Simulation summary

diffusion of the pair of substitutional Pd and a vacancy on Ni sites along the Σ5 (310)[001] symmetric tilt grain boundary in CsCl-type NiAl | RPBE (remark: not checked against measurements; a path might leave an antisite behind; a lower path may exist) | migration barrier along [1-30] 2.97 eV | minimum migration barrier over directions, relative to the bulk value -0.66 eV | migration barrier in the easiest direction minus the bulk's, plus the segregation energy -1.35 eV
Au (space group No. 225), Si diffusion via vacancies, substitutional on the Au site, paired with V_Au | r2SCAN meta-GGA (remark: not checked against measurements; too small to resolve in some methods) | 3D migration barrier 0.03 eV